the gas-phase protolysis InF3 + HI → InF2I + HF by collision theory for hard spheres 5 Å across (remark: not checked against measurements; no saddle was found, and the real rate may be far lower) -> log10 of the upper-bound bimolecular rate constant in cm³/(molecule·s) at 100 °C (high-pressure limit) -9.6, log10 of the upper-bound bimolecular rate constant in cm³/(molecule·s) at 200 °C (high-pressure limit) -9.5, log10 of the upper-bound bimolecular rate constant in cm³/(molecule·s) at 300 °C (high-pressure limit) -9.5, log10 of the upper-bound bimolecular rate constant in cm³/(molecule·s) at 400 °C (high-pressure limit) -9.5
gas-phase ligand exchange Cu(P(CH3)3)Cp + AlH3 → CuH(P(CH3)3) + AlH2Cp by collision-limit rate theory on PW6B95-D3(BJ)//ωB97X-D3(BJ) (remark: not checked against measurements; no saddle was found, and the real rate may be far lower; one step's saddle wasn't found in DFT) -> log10 of the upper-bound bimolecular rate constant in cm³/(molecule·s) at 100 °C (high-pressure limit) -12.7, log10 of the upper-bound bimolecular rate constant in cm³/(molecule·s) at 200 °C (high-pressure limit) -11.7, log10 of the upper-bound bimolecular rate constant in cm³/(molecule·s) at 300 °C (high-pressure limit) -11.1, log10 of the upper-bound bimolecular rate constant in cm³/(molecule·s) at 400 °C (high-pressure limit) -10.7
gas-phase oxidative addition of HI to Ru(CO)₄ to form RuHI(CO)₄ by collision theory for hard spheres 5 Å across (remark: not checked against measurements; no saddle was found, and the real rate may be far lower; may be far slower at low pressure) -> log10 of the upper-bound bimolecular rate constant in cm³/(molecule·s) at 100 °C (high-pressure limit) -9.6, log10 of the upper-bound bimolecular rate constant in cm³/(molecule·s) at 200 °C (high-pressure limit) -9.6, log10 of the upper-bound bimolecular rate constant in cm³/(molecule·s) at 300 °C (high-pressure limit) -9.5, log10 of the upper-bound bimolecular rate constant in cm³/(molecule·s) at 400 °C (high-pressure limit) -9.5
protolytic elimination of HCl from Al(CH₃)₂Cl + N₂H₄ to form Al(NH₂NH)(CH₃)₂ in the gas phase by collision-limit rate theory on ωB97M-V//ωB97X-D3(BJ) (remark: this method missed its lab check on rates; no saddle was found, and the real rate may be far lower; the pair may be trapped as a complex; a second search found a slower path, over a saddle) -> log10 of the upper-bound bimolecular rate constant in cm³/(molecule·s) at 100 °C (high-pressure limit) -20.6, log10 of the upper-bound bimolecular rate constant in cm³/(molecule·s) at 200 °C (high-pressure limit) -18.4, log10 of the upper-bound bimolecular rate constant in cm³/(molecule·s) at 300 °C (high-pressure limit) -16.9, log10 of the upper-bound bimolecular rate constant in cm³/(molecule·s) at 400 °C (high-pressure limit) -15.8
metathesis reaction TaBr₅ + Al(CH₃)₃ → Ta(CH₃)Br₄ + Al(CH₃)₂Br in the gas phase by collision theory for hard spheres 5 Å across (remark: not checked against measurements; no saddle was found, and the real rate may be far lower) -> log10 of the upper-bound bimolecular rate constant in cm³/(molecule·s) at 100 °C (high-pressure limit) -9.6, log10 of the upper-bound bimolecular rate constant in cm³/(molecule·s) at 200 °C (high-pressure limit) -9.5, log10 of the upper-bound bimolecular rate constant in cm³/(molecule·s) at 300 °C (high-pressure limit) -9.5, log10 of the upper-bound bimolecular rate constant in cm³/(molecule·s) at 400 °C (high-pressure limit) -9.4
gas-phase oxidative addition CoCp(CO) + HCl → CoHCpCl(CO) by collision-limit rate theory on ωB97M-V//ωB97X-D3(BJ) (remark: this method missed its lab check on rates; no saddle was found, and the real rate may be far lower; a species has a lower, rearranged form; one step's saddle wasn't found in DFT; needs a change of spin, so may be far slower; may be far slower at low pressure) -> log10 of the upper limit to the high-pressure rate constant (cm³ molecule⁻¹ s⁻¹) for the singlet pathway at 100 °C -9.4, log10 of the upper limit to the high-pressure rate constant (cm³ molecule⁻¹ s⁻¹) for the singlet pathway at 200 °C -9.6, log10 of the upper limit to the high-pressure rate constant (cm³ molecule⁻¹ s⁻¹) for the singlet pathway at 300 °C -10.0, log10 of the upper limit to the high-pressure rate constant (cm³ molecule⁻¹ s⁻¹) for the singlet pathway at 400 °C -10.5
protolytic elimination of HCl from ScCl₃ + CH₃OH to form Sc(CH₃O)Cl₂ in the gas phase by collision-limit rate theory on PW6B95-D3(BJ)//ωB97X-D3(BJ) (remark: the same calculation in ωB97M-V missed its lab check on rates; no saddle was found, and the real rate may be far lower; the pair may be trapped as a complex) -> log10 of the upper-bound bimolecular rate constant in cm³/(molecule·s) at 100 °C (high-pressure limit) -10.5, log10 of the upper-bound bimolecular rate constant in cm³/(molecule·s) at 200 °C (high-pressure limit) -10.2, log10 of the upper-bound bimolecular rate constant in cm³/(molecule·s) at 300 °C (high-pressure limit) -10.0, log10 of the upper-bound bimolecular rate constant in cm³/(molecule·s) at 400 °C (high-pressure limit) -9.9
metathesis reaction InF₃ + Al(CH₃)₂Cl → InClF₂ + Al(CH₃)₂F in the gas phase by collision theory for hard spheres 5 Å across (remark: not checked against measurements; no saddle was found, and the real rate may be far lower; the pair may be trapped as a complex) -> log10 of the upper-bound bimolecular rate constant in cm³/(molecule·s) at 100 °C (high-pressure limit) -9.5, log10 of the upper-bound bimolecular rate constant in cm³/(molecule·s) at 200 °C (high-pressure limit) -9.5, log10 of the upper-bound bimolecular rate constant in cm³/(molecule·s) at 300 °C (high-pressure limit) -9.5, log10 of the upper-bound bimolecular rate constant in cm³/(molecule·s) at 400 °C (high-pressure limit) -9.4
gas-phase ligand exchange Ni(CH2CHCH2)Cp + AlCl3 → NiCpCl + Al(CH2CHCH2)Cl2 by collision-limit rate theory on ωB97M-V//ωB97X-D3(BJ) (remark: not checked against measurements; no saddle was found, and the real rate may be far lower; needs a change of spin, so may be far slower) -> triplet-channel upper bound on log₁₀[k∞(100 °C)/(cm³ molecule⁻¹ s⁻¹)] -16.0, triplet-channel upper bound on log₁₀[k∞(200 °C)/(cm³ molecule⁻¹ s⁻¹)] -14.3, triplet-channel upper bound on log₁₀[k∞(300 °C)/(cm³ molecule⁻¹ s⁻¹)] -13.1, triplet-channel upper bound on log₁₀[k∞(400 °C)/(cm³ molecule⁻¹ s⁻¹)] -12.4
protolytic elimination of HCl from SnCl₂ + N₂H₄ to form Sn(NH₂NH)Cl in the gas phase by collision-limit rate theory on r²SCAN-D4//ωB97X-D3(BJ) (remark: the same calculation in ωB97M-V missed its lab check on rates; no saddle was found, and the real rate may be far lower) -> log10 of the upper-bound bimolecular rate constant in cm³/(molecule·s) at 100 °C (high-pressure limit) -20.3, log10 of the upper-bound bimolecular rate constant in cm³/(molecule·s) at 200 °C (high-pressure limit) -18.1, log10 of the upper-bound bimolecular rate constant in cm³/(molecule·s) at 300 °C (high-pressure limit) -16.6, log10 of the upper-bound bimolecular rate constant in cm³/(molecule·s) at 400 °C (high-pressure limit) -15.6
the gas-phase ligand exchange Ni(CH2CHCH2)Cp + AlI3 → NiCpI + Al(CH2CHCH2)I2 by collision-limit rate theory on ωB97M-V//ωB97X-D3(BJ) (remark: not checked against measurements; no saddle was found, and the real rate may be far lower; needs a change of spin, so may be far slower) -> triplet-channel upper bound on log₁₀[k∞(100 °C)/(cm³ molecule⁻¹ s⁻¹)] -11.9, triplet-channel upper bound on log₁₀[k∞(200 °C)/(cm³ molecule⁻¹ s⁻¹)] -11.1, triplet-channel upper bound on log₁₀[k∞(300 °C)/(cm³ molecule⁻¹ s⁻¹)] -10.6, triplet-channel upper bound on log₁₀[k∞(400 °C)/(cm³ molecule⁻¹ s⁻¹)] -10.2
gas-phase reaction between TiF₄ and SiH₂ yielding the insertion product Ti(SiH₂F)F₃ by collision theory for hard spheres 5 Å across (remark: not checked against measurements; no saddle was found, and the real rate may be far lower; may be far slower at low pressure) -> log10 of the upper-bound bimolecular rate constant in cm³/(molecule·s) at 100 °C (high-pressure limit) -9.3, log10 of the upper-bound bimolecular rate constant in cm³/(molecule·s) at 200 °C (high-pressure limit) -9.3, log10 of the upper-bound bimolecular rate constant in cm³/(molecule·s) at 300 °C (high-pressure limit) -9.3, log10 of the upper-bound bimolecular rate constant in cm³/(molecule·s) at 400 °C (high-pressure limit) -9.2
metathesis reaction Ir(CH₂CHCH₂)(CO)₃ + AlCl₃ → IrCl(CO)₃ + Al(CH₂CHCH₂)Cl₂ in the gas phase by collision-limit rate theory on CCSD(T)//ωB97X-D3(BJ) (remark: not checked against measurements; no saddle was found, and the real rate may be far lower; one step's saddle wasn't found in DFT) -> log10 of the upper-bound bimolecular rate constant in cm³/(molecule·s) at 100 °C (high-pressure limit) -20.7, log10 of the upper-bound bimolecular rate constant in cm³/(molecule·s) at 200 °C (high-pressure limit) -18.0, log10 of the upper-bound bimolecular rate constant in cm³/(molecule·s) at 300 °C (high-pressure limit) -16.2, log10 of the upper-bound bimolecular rate constant in cm³/(molecule·s) at 400 °C (high-pressure limit) -14.9
the gas-phase protolysis Co(tmeda)Cl2 + HCOOH → Co(tmeda)(HCOO)Cl + HCl, tmeda: tetramethylethylenediamine by collision-limit rate theory on PBE0-D3(BJ)//ωB97X-D3(BJ) (remark: the same calculation in ωB97M-V missed its lab check on rates; no saddle was found, and the real rate may be far lower; a second search found a slower path, over a saddle) -> log10 of the upper-bound bimolecular rate constant in cm³/(molecule·s) at 100 °C (high-pressure limit) -15.4, log10 of the upper-bound bimolecular rate constant in cm³/(molecule·s) at 200 °C (high-pressure limit) -14.3, log10 of the upper-bound bimolecular rate constant in cm³/(molecule·s) at 300 °C (high-pressure limit) -13.7, log10 of the upper-bound bimolecular rate constant in cm³/(molecule·s) at 400 °C (high-pressure limit) -13.2
the gas-phase ligand exchange ZrF4 + BH3 → ZrHF3 + BH2F by collision-limit rate theory on PW6B95-D3(BJ)//ωB97X-D3(BJ) (remark: not checked against measurements; no saddle was found, and the real rate may be far lower) -> log10 of the upper-bound bimolecular rate constant in cm³/(molecule·s) at 100 °C (high-pressure limit) -17.4, log10 of the upper-bound bimolecular rate constant in cm³/(molecule·s) at 200 °C (high-pressure limit) -15.4, log10 of the upper-bound bimolecular rate constant in cm³/(molecule·s) at 300 °C (high-pressure limit) -14.1, log10 of the upper-bound bimolecular rate constant in cm³/(molecule·s) at 400 °C (high-pressure limit) -13.2
the gas-phase ligand exchange Co(tmeda)Cl2 + AlH3 → CoH(tmeda)Cl + AlH2Cl, tmeda: tetramethylethylenediamine by collision-limit rate theory on ωB97M-V//ωB97X-D3(BJ) (remark: not checked against measurements; no saddle was found, and the real rate may be far lower; the pair may be trapped as a complex) -> log10 of the upper-bound bimolecular rate constant in cm³/(molecule·s) at 100 °C (high-pressure limit) -10.7, log10 of the upper-bound bimolecular rate constant in cm³/(molecule·s) at 200 °C (high-pressure limit) -10.1, log10 of the upper-bound bimolecular rate constant in cm³/(molecule·s) at 300 °C (high-pressure limit) -9.8, log10 of the upper-bound bimolecular rate constant in cm³/(molecule·s) at 400 °C (high-pressure limit) -9.6
the gas-phase ligand exchange RhH(CO)4 + AlCl3 → RhCl(CO)4 + AlHCl2 by collision-limit rate theory on CCSD(T)//ωB97X-D3(BJ) (remark: not checked against measurements; no saddle was found, and the real rate may be far lower) -> log10 of the upper-bound bimolecular rate constant in cm³/(molecule·s) at 100 °C (high-pressure limit) -29.3, log10 of the upper-bound bimolecular rate constant in cm³/(molecule·s) at 200 °C (high-pressure limit) -25.0, log10 of the upper-bound bimolecular rate constant in cm³/(molecule·s) at 300 °C (high-pressure limit) -22.2, log10 of the upper-bound bimolecular rate constant in cm³/(molecule·s) at 400 °C (high-pressure limit) -20.2
protolytic elimination of HF from HfF₄ + N₂H₄ to form Hf(NH₂NH)F₃ in the gas phase by collision-limit rate theory on CCSD(T)//ωB97X-D3(BJ) (remark: the same calculation in ωB97M-V missed its lab check on rates; no saddle was found, and the real rate may be far lower; a second search found a slower path, over a saddle) -> log10 of the upper-bound bimolecular rate constant in cm³/(molecule·s) at 100 °C (high-pressure limit) -17.0, log10 of the upper-bound bimolecular rate constant in cm³/(molecule·s) at 200 °C (high-pressure limit) -15.4, log10 of the upper-bound bimolecular rate constant in cm³/(molecule·s) at 300 °C (high-pressure limit) -14.3, log10 of the upper-bound bimolecular rate constant in cm³/(molecule·s) at 400 °C (high-pressure limit) -13.5
protonolysis channel of the gas-phase ScCl₃ + CH₃CH(CH₃)OH reaction leading to Sc(CH₃CH(CH₃)O)Cl₂ + HCl by collision-limit rate theory on ωB97M-V//ωB97X-D3(BJ) (remark: this method missed its lab check on rates; no saddle was found, and the real rate may be far lower; the pair may be trapped as a complex) -> log10 of the upper-bound bimolecular rate constant in cm³/(molecule·s) at 100 °C (high-pressure limit) -11.3, log10 of the upper-bound bimolecular rate constant in cm³/(molecule·s) at 200 °C (high-pressure limit) -11.1, log10 of the upper-bound bimolecular rate constant in cm³/(molecule·s) at 300 °C (high-pressure limit) -11.0, log10 of the upper-bound bimolecular rate constant in cm³/(molecule·s) at 400 °C (high-pressure limit) -10.9
formation of NiCl and SiH₃Cl from NiCl₂ and SiH₃ via gas-phase abstraction by collision theory for hard spheres 5 Å across (remark: not checked against measurements; no saddle was found, and the real rate may be far lower) -> log10 of the upper-bound bimolecular rate constant in cm³/(molecule·s) at 100 °C (high-pressure limit) -9.4, log10 of the upper-bound bimolecular rate constant in cm³/(molecule·s) at 200 °C (high-pressure limit) -9.3, log10 of the upper-bound bimolecular rate constant in cm³/(molecule·s) at 300 °C (high-pressure limit) -9.3, log10 of the upper-bound bimolecular rate constant in cm³/(molecule·s) at 400 °C (high-pressure limit) -9.2
protolytic elimination of H₂ from AlH(CH₃)₂ + HCl to form Al(CH₃)₂Cl in the gas phase by collision theory for hard spheres 5 Å across (remark: not checked against measurements; no saddle was found, and the real rate may be far lower) -> log10 of the upper-bound bimolecular rate constant in cm³/(molecule·s) at 100 °C (high-pressure limit) -9.3, log10 of the upper-bound bimolecular rate constant in cm³/(molecule·s) at 200 °C (high-pressure limit) -9.3, log10 of the upper-bound bimolecular rate constant in cm³/(molecule·s) at 300 °C (high-pressure limit) -9.2, log10 of the upper-bound bimolecular rate constant in cm³/(molecule·s) at 400 °C (high-pressure limit) -9.2
gas-phase ligand exchange SiH3N(CH3)2 + AlI3 → SiH3I + Al(N(CH3)2)I2 by collision-limit rate theory on r²SCAN-D4//ωB97X-D3(BJ) (remark: not checked against measurements; no saddle was found, and the real rate may be far lower; the pair may be trapped as a complex) -> log10 of the upper-bound bimolecular rate constant in cm³/(molecule·s) at 100 °C (high-pressure limit) -11.7, log10 of the upper-bound bimolecular rate constant in cm³/(molecule·s) at 200 °C (high-pressure limit) -11.3, log10 of the upper-bound bimolecular rate constant in cm³/(molecule·s) at 300 °C (high-pressure limit) -11.1, log10 of the upper-bound bimolecular rate constant in cm³/(molecule·s) at 400 °C (high-pressure limit) -10.9
metathesis reaction TiCl₄ + AlH(CH₃)₂ → TiHCl₃ + Al(CH₃)₂Cl in the gas phase by collision-limit rate theory on CCSD(T)//ωB97X-D3(BJ) (remark: not checked against measurements; no saddle was found, and the real rate may be far lower) -> log10 of the upper-bound bimolecular rate constant in cm³/(molecule·s) at 100 °C (high-pressure limit) -9.5, log10 of the upper-bound bimolecular rate constant in cm³/(molecule·s) at 200 °C (high-pressure limit) -9.5, log10 of the upper-bound bimolecular rate constant in cm³/(molecule·s) at 300 °C (high-pressure limit) -9.4, log10 of the upper-bound bimolecular rate constant in cm³/(molecule·s) at 400 °C (high-pressure limit) -9.4
protonolysis channel of the gas-phase AlF₃ + CH₃CH(CH₃)OH reaction leading to Al(CH₃CH(CH₃)O)F₂ + HF by collision-limit rate theory on CCSD(T)//ωB97X-D3(BJ) (remark: the same calculation in ωB97M-V missed its lab check on rates; no saddle was found, and the real rate may be far lower; the pair may be trapped as a complex) -> log10 of the upper-bound bimolecular rate constant in cm³/(molecule·s) at 100 °C (high-pressure limit) -16.1, log10 of the upper-bound bimolecular rate constant in cm³/(molecule·s) at 200 °C (high-pressure limit) -15.0, log10 of the upper-bound bimolecular rate constant in cm³/(molecule·s) at 300 °C (high-pressure limit) -14.2, log10 of the upper-bound bimolecular rate constant in cm³/(molecule·s) at 400 °C (high-pressure limit) -13.7